Calculated properties

At the r2SCAN level, Ca₂La₂AlGaS₈ (space group Pm) (remark: doubtful: the cell and its end members may not have kept one structure) shows a formation energy referenced to the P21/m phases of CaLaAlS₄ and CaLaGaS₄ of 0.107 meV/atom.